Simulation summary

formula, space group, method, calculated energy gap [eV]
Tl2CrCl6, Fm-3m, hybrid DFT (HSE06), 0.0